Q: What does LDA (VWN) give for alpha-tantalum hemicarbide (remark: doubtful)?
A: The average Fermi velocity is 3.964 10⁵ m/s.

Q: What does PBEsol+D3(BJ) give for GaSn (P-6m2) (remark: doubtful)?
A: The average Fermi velocity is 13.47 10⁵ m/s.

Task: estimate the r²SCAN result for BaNa2Y (P4/mmm) (remark: doubtful).
Answer: average Fermi velocity 2.299 10⁵ m/s

Task: estimate the vdW-DF-cx result for IrAl3 (P-3m1) (remark: doubtful).
Answer: average Fermi velocity 5.662 10⁵ m/s

Task: estimate the PBEsol+D3(BJ) result for SrLa2Au (P4mm) (remark: doubtful).
Answer: average Fermi velocity 2.685 10⁵ m/s

Task: estimate the HSE06 result for ZrAgGa2 (P4/mmm) (remark: doubtful).
Answer: average Fermi velocity 7.775 10⁵ m/s

Task: estimate the r²SCAN result for BaCaIrGa (R3m) (remark: doubtful).
Answer: average Fermi velocity 2.230 10⁵ m/s

Q: What does rSCAN give for W2RuCu (Cmmm) (remark: doubtful)?
A: The average Fermi velocity is 4.928 10⁵ m/s.

Task: estimate the AM05 result for MgScPdSn (F-43m) (remark: doubtful).
Answer: average Fermi velocity 5.904 10⁵ m/s

Q: What does PBEsol give for La2OsPd (Amm2) (remark: doubtful: two programs disagree under PBEsol)?
A: The average Fermi velocity is 2.614 10⁵ m/s.

Task: estimate the r²SCAN+SOC result for LuCoC2 (Amm2) (+1.5% shear strain between [001] and [010]) (remark: doubtful).
Answer: average Fermi velocity 2.520 10⁵ m/s

Task: estimate the r²SCAN result for RuPt3 (Pmmm) (remark: doubtful).
Answer: average Fermi velocity 3.482 10⁵ m/s

Q: What does MS-PBEl give for Mo2RhIr (Pmmm)?
A: The average Fermi velocity is 6.225 10⁵ m/s.

Task: estimate the WC result for PtSi2 (Fm-3m) (remark: doubtful).
Answer: average Fermi velocity 6.768 10⁵ m/s

Q: What does r²SCAN give for WMoRh2 (Cmmm) (remark: doubtful)?
A: The average Fermi velocity is 6.421 10⁵ m/s.

Task: estimate the r²SCAN result for BaNi (P63/mmc) (remark: doubtful).
Answer: average Fermi velocity 2.444 10⁵ m/s